Simulation summary

compound	symmetry	system	method	work function [eV]	measured
PtTe$_2$	-	(10$\bar{1}$0)-oriented film, about 10 Å thick, with S for the outermost Te	DFT-PBEsol	5.7	-
IrPtSi2	Pmc21	(010) surface, 6.0 Å film	DFT (LDA)	3.7	-
alpha-CrSr$_2$O$_4$	No. 139	(001) facet, 12.7 Å film	DFT-r2SCAN	3.2	-
C	-	substitutional fluorine impurity ($\mathrm{F_{C}}$) in a sheet, 1 in 32	DFT (LDA)	5.1	-
Co$_4$Rh	No. 87	(110) facet, 11.9 Å film	DFT-r2SCAN	4.3	-
TaMo	Cmmm	(010) surface, 9.3 Å film	DFT-PBEsol	4.7	-
TiN	-	(001) facet, 14.9 Å film	DFT-PBEsol	3.0	TiN (Fm-3m): work function = 3.75 eV
TaC	-	(110)-oriented film, about 9 Å thick, with V for the outermost Ta	DFT-PBE	4.4	-